Formula & Space group & Case & Method & Remark & Result \\
\hline
orthorhombic CoPt$_2$Ni & Pmm2, orthorhombic & (110) facet, slab thickness = 8.6 Å & PET-OMat-S (machine-learned potential) & - & specific surface energy 1.71 J/m^2 \\
tetragonal Y$_4$ZnAl & P4/mmm, tetragonal & - & r2SCAN meta-GGA & - & heat of formation -0.28 eV per atom \\
rhombohedral ordered Cd$_{0.25}$Zn$_{0.75}$S & R3m, rhombohedral & (11$\bar{2}$0) facet, slab thickness = 9.6 Å & HSE06 hybrid DFT & - & conduction band minimum below the vacuum level 3.49 eV \\
Ti2Ag & I4/mmm & Pb substituting for Ag, 1 in 9 & r2SCAN+SOC & - & electronic density of states near the Fermi level (within about 0.4 eV) 0.818 states/eV per atom \\
La2PtGe3 & Pmm2 & Ca substituting for La (next to 8 Ge and 4 Pt), 1 in 8 & r2SCAN+SOC & doubtful: it includes the strain energy of another functional's geometry & substitutional energy 0.78 eV \\
triclinic BaCrP$_2$O$_7$ & P$\bar{1}$, triclinic & neutral Ba self-interstitial, cell size N$_{atoms}$ = 44 & HSE06 hybrid DFT & - & displacement d$_{max}$ of the most displaced host atom 1.822 Å \\
Nb2Au & P4/nmm & (100) surface, 10.1 Å film & HISS+SOC & - & electronic density of states near the Fermi level (within about 0.2 eV) 0.593 states/eV per atom \\
tetragonal Fe$_4$Pd$_3$Ni & I4/mmm, tetragonal & - & r2SCAN meta-GGA & - & net magnetic moment μ 1.75 μ_B/atom \\